Calculated properties

HSE06-D3(BJ)//r²SCAN+rVV10 run on aminated monoclinic HfO2(001), with 3.8 bridging NH2 and 3.8 bridging OH per nm², reaction BuSH → SBu* + H* (by S-H scission; BuSH = butanethiol), 1.06 nm² cell (remark: r2SCAN+rVV10 missed its lab check on barriers; the slab has a lower form) finished: activation barrier (from the adsorbed state) = 0.25 eV, transition-state energy (relative to the separated reactants) = -0.70 eV
RPBE//rev-vdW-DF2 run on adsorbed Ru(C6H6) on Ru(10-15) (remark: the same calculation in rev-vdW-DF2 missed its lab check) finished: formation energy (against Ru(s), CH4(g) and H2(g)) = 6.11 eV
PBE0-D3(BJ)//ωB97X-D3(BJ) run on F⁻ + Zn(OH)⁺ ion-pair channel of gas-phase ZnF(OH) under electron impact (remark: not checked against measurements) finished: thermochemical threshold energy at 0 K = 10.59 eV
PBEsol + Boltzmann transport with a constant mean free path run on mercury (Hg) (P6/mmm), r2SCAN structure (remark: the same calculation in r2SCAN missed its lab check; the lattice has imaginary phonons at 295 K in one or more functionals) finished: ordinary weak-field Hall coefficient at 295 K (negative if electron-like) (field along a) = -11.3 ×10⁻¹⁰ m³/C, ordinary weak-field Hall coefficient at 295 K (negative if electron-like) (field along c) = -9.52 ×10⁻¹⁰ m³/C, ordinary weak-field Hall coefficient at 295 K (negative if electron-like) (averaged over directions) = -10.7 ×10⁻¹⁰ m³/C
HSE06-D3(BJ)//r²SCAN+rVV10 run on bare GaP(001)(2×4) mixed-dimer surface, neutral Zn atom on Ga's site, 2.36 nm² cell (remark: r2SCAN+rVV10 missed its lab check; its electronic state is in doubt) finished: segregation energy from the sixth atomic layer to the top atomic layer (negative if favourable) = -0.03 eV, segregation energy from the sixth atomic layer to the second atomic layer (a fourfold site next to one cation) (negative if favourable) = -0.20 eV, segregation energy from the sixth atomic layer to the second atomic layer (a fourfold site next to two cations) (negative if favourable) = -0.30 eV, segregation energy from the sixth atomic layer to the second atomic layer (a threefold site next to one cation) (negative if favourable) = -0.57 eV, segregation energy from the sixth atomic layer to the fourth atomic layer (negative if favourable) = -0.33 eV
transition-state theory on rev-vdW-DF2//r²SCAN+rVV10 run on a-MoO3 surface (4.1 OH nm⁻²) representing the native oxide of molybdenum, MoO2Cl2 adsorbed on a full inhibitor layer of 3-hexyne (bound by hexyne + H* → C6H11*; 2.7 per nm²), less one molecule per cell,, 1.46 nm² cell, gas at 10 Pa (remark: not checked against measurements; one patch of a glass that a learned potential made; with estimated vibrations) finished: log10 of the equilibrium fractional coverage by the intact molecule, ignoring reactions (400 °C) = -10.0
GGA-PBEsol run on polar Pca2₁ Hf0.5Zr0.5O2 with anion-site N at 3.12% and charge-compensating O vacancies at 1.56% of the O sites, stress-free, one quasi-random Hf16Zr16O61N2 cell, uniform polarization reversal with oxygen crossing the cation planes, through Pbcm (remark: the same calculation in r2SCAN+rVV10 missed its lab check; real films switch at far lower fields) finished: intrinsic coercive field from the path's steepest slope (forward) = 19.0 MV/cm, intrinsic coercive field from the path's steepest slope (backward) = 18.5 MV/cm
r²SCAN run on GaAs (F-43m), in tension along [110], other stresses relaxed finished: Young's modulus (at small strain) = 121 GPa
HSE06 ΔSCF on r²SCAN+rVV10 geometries run on amorphous SiO2 with 4.1 OH per nm², O atom (in C4H8O; bonded to C, and to Si of the surface; accepting an H bond from O) of reacted butanal (inserted into a surface Si-O bond), coverage 0.69 per nm² (remark: its lab check passed, but had no case like this; one small patch, and a learned potential made the glass; the surface is metastable, as it has a lower form; other products may be lower) finished: core-level O 1s binding energy (from the vacuum level of the adsorbate-free surface, calibrated to one measured line) = 538.45 eV, core-level O 1s binding-energy shift (relative to the substrate's own line) = 0.28 eV
DLPNO-CCSD(T)/CBS//B3LYP-D4 plus ωB97M-V/SMD solvation run on the aqueous cleavage of the Ga-P bond of Ga(OH)2(H2O)-PH2 (a cluster model of GaP) by OH⁻, 1 further explicit water, etchant at 1 mol/L, hydrolysis (remark: this method missed its lab check; includes the metal's uptake of water; the metal may hold too few waters; with so few waters the separated reactants lie too high, so the etchant seems too reactive) finished: Gibbs energy of the reactant complex relative to the separated reactants (25 °C) = -77.7 kJ/mol, Gibbs energy of the first transition state relative to the separated reactants (Ga-O forms and Ga-P breaks, 25 °C) = 27.6 kJ/mol, Gibbs energy of the intermediate relative to the separated reactants (with the bond broken and no new group other than water on the metal, 25 °C) = 1.4 kJ/mol, Gibbs energy of the product complex relative to the separated reactants (25 °C) = -91.2 kJ/mol
r²SCAN+rVV10 run on atomic H adsorbed on bare β-Si3N4(10-10), coverage 0.76 per nm² finished: shortest bond from adsorbate H to surface Si = 1.47 Å
r²SCAN run on S on the Si site at the (110) twin boundary in MnP-type NiSi, most stable site, one solute atom per 0.68 nm² finished: shortest S-Ni distance from the solute = 2.22 Å, shortest S-Si distance from the solute = 2.66 Å, Bader charge of the S solute = -0.69 e, Voronoi volume of the S solute = 12.8 Å³